Simulation summary

We ran r2SCAN+rVV10 on bis(ethylcyclopentadienyl)ruthenium adsorbed on a full inhibitor layer of (dimethylamino)trimethylsilane (bound by SiMe3(NMe2) → SiC5H14N* + ½ H2; 2.0 per nm²) on Mo (110), bare (1.54 nm² cell) (remark: not checked against measurements; the adsorbed precursor has a lower state, perhaps behind a barrier) and found that its molecular adsorption energy (negative if bound) is -0.78 eV.
We ran PBE0-D3(BJ)//ωB97X-D3(BJ) (ωB97X-V for some structures) on the gas-phase protolysis Ni(acac)2 + N2H4 → Ni(NH2NH)(acac) + Hacac (Hacac: acetylacetone (enol), acac: acetylacetonate) (remark: the same calculation in ωB97M-V missed its lab check on transition metals' reaction enthalpies; a ground state's spin is unsure) and found that its reaction enthalpy at 298 K is 72.8 kJ/mol.
When an O atom (bonded to 2 In and 2 Ga; 3.42 Å from the defect) at an O vacancy holding one H (charge -1; as H on metal; the missing O was bonded to 4 In; nearest metals In at 2.0 Å, In at 2.1 Å, In at 2.2 Å, In at 2.8 Å and Ga at 3.3 Å) in amorphous oxide of In and Ga in the atomic ratio 1:2 is calculated with DFT (r2SCAN) (remark: not checked against measurements; a learned potential made the glass; metals trap two of the electrons, and in HSE06 such forms are almost never as stable as charge +1; without the cell's charged background, about 0.2 eV higher per unit of positive charge; with the core hole its sign may differ), the initial-state O 1s binding-energy shift (relative to its element's mean in the defect-free film) is 0.22 eV and the initial-state O 1s binding-energy shift (relative to the same atom without the defect) is 0.21 eV.
When the 10 non-hydroxyl O atoms (those within 4 Å of the defect) at interstitial H (charge -1; as a hydroxyl; nearest metals Zn at 2.5 Å, Ga at 2.7 Å, Zn at 2.7 Å, In at 2.8 Å and Zn at 2.8 Å) in amorphous InGaZnO4 is calculated with DFT (r2SCAN) (remark: not checked against measurements; a learned potential made the glass; metals trap two of the electrons, and in HSE06 such forms are almost never as stable as charge +1; includes a lasting rearrangement of the glass; without the cell's charged background, about 0.2 eV higher per unit of positive charge), the mean initial-state O 1s binding-energy shift (relative to the same atoms without the defect) is 0.13 eV.
When the gas-phase dissociative ionization e⁻ + MoCp2(NH2)2 → MoCp2(NH2) + NH2⁺ + 2 e⁻ is calculated with ωB97M-V//ωB97X-D3(BJ) (remark: not checked against measurements), the thermochemical threshold energy at 0 K is 13.09 eV.
We ran r2SCAN + defect scattering theory on off-center O on Ru's site in RuAl (Pm-3m) (remark: not checked against measurements) and found that its residual resistivity in the dilute limit is 9.81 μΩ cm per at.%.
We ran harmonic transition-state theory on RPBE//rev-vdW-DF2 on RuF* → Ru* + F* on O-precovered Ru(0001) (11.8 O/nm²) (1.02 nm² cell) (remark: the products may have a lower form, or attract) and found that its log10 of the backward rate constant in s⁻¹ (300 °C, per site at unit coverages) is 13.1.
We ran LAK + Boltzmann transport with a constant mean free path on La2Rh2In (P4/mbm) (r2SCAN structure) (remark: the same calculation in r2SCAN missed its lab check) and found that its apparent carrier density from the size of the mean Hall coefficient at 295 K is 2.66 ×10²² cm⁻³ and its Hall mobility at 295 K per nm of mean free path is 1.01 cm²/(V s).